Calculated properties

Formula  System  Theory  Result
GaS  neutral antisite S on the Ga sublattice (S(Ga)) in a sheet, supercell of 36 atoms  DFT-PBE  geometric thickness (center to center of the outermost atoms) 5.311 angstrom; mean outward relaxation of the nearest neighbours around the defect 0.157 angstrom; displacement d_max of the most displaced host atom 0.608 angstrom
WNbS4  P on the S site (P(S)) (next to 1 Nb and 2 W) in a sheet, P doping level: 12.5%  DFT-PBEsol  geometric thickness (center to center of the outermost atoms) 3.142 angstrom; average distance from the dopant site to its 3 nearest neighbors 2.426 angstrom; relative change in area per atom 0.252 %
NbWS3Se  Cl substituting for Se in a sheet, 16.7% Cl  DFT-PBEsol  geometric thickness (center to center of the outermost atoms) 3.281 angstrom; average distance from the dopant site to its 3 nearest neighbors 2.485 angstrom; relative change in area per atom -0.407 %
ordered GeS0.5Se0.5  neutral antisite Se on the Ge sublattice (Se(Ge)) (next to 2 S and 1 Se) in a sheet, supercell of 32 atoms  DFT-PBEsol  geometric thickness (center to center of the outermost atoms) 2.690 angstrom; mean outward relaxation of the nearest neighbours around the defect 0.101 angstrom; displacement d_max of the most displaced host atom 0.507 angstrom
MoS2  neutral antisite S on the Mo sublattice (S(Mo)) in a sheet, supercell of 36 atoms  DFT-PBE  geometric thickness (center to center of the outermost atoms) 3.150 angstrom; mean outward relaxation of the nearest neighbours around the defect 0.069 angstrom; displacement d_max of the most displaced host atom 0.104 angstrom
GeS2  Ga on the Ge site (Ga(Ge)) in a sheet, Ga doping level: 12.5%  DFT-PBEsol  geometric thickness (center to center of the outermost atoms) 2.962 angstrom; average distance from the dopant site to its 4 nearest neighbors 2.304 angstrom; relative change in area per atom -0.683 %
Bi2OSe2  neutral vacant Bi site (Va(Bi)) (4-fold site) in a sheet, supercell of 20 atoms  DFT-PBE  geometric thickness (center to center of the outermost atoms) 13.77 angstrom; mean outward relaxation of the nearest neighbours around the defect 0.228 angstrom; displacement d_max of the most displaced host atom 2.214 angstrom
TaMoS2Se2  neutral Ta vacancy in a sheet, 36-atom cell  DFT-PBE  geometric thickness (center to center of the outermost atoms) 3.394 angstrom; mean outward relaxation of the nearest neighbours around the defect -0.087 angstrom; displacement d_max of the most displaced host atom 0.210 angstrom
BiSbTe3  neutral Bi-on-Sb antisite in a sheet, 20-atom cell  DFT-PBEsol  geometric thickness (center to center of the outermost atoms) 7.531 angstrom; mean outward relaxation of the nearest neighbours around the defect 0.059 angstrom; displacement d_max of the most displaced host atom 0.088 angstrom
brucite-type CdH2O2  2D form, 2-layer  r²SCAN+rVV10  geometric thickness (center to center of the outermost atoms) 8.738 angstrom; average layer-to-layer distance 4.583 angstrom
C  B at a substitutional site (B(C)) in a sheet, doped with 5.56% boron, biaxially strained in-plane by +2%  DFT-PBEsol  geometric thickness (center to center of the outermost atoms) 0.000 angstrom; average distance from the dopant site to its 3 nearest neighbors 1.508 angstrom; relative change in area per atom 0.000 %
ordered SnS0.25Se1.75  neutral vacant Se site (Va(Se)) (site 7 of 7) in a sheet, supercell of 36 atoms  DFT-PBE  geometric thickness (center to center of the outermost atoms) 3.411 angstrom; mean outward relaxation of the nearest neighbours around the defect 0.292 angstrom; displacement d_max of the most displaced host atom 0.357 angstrom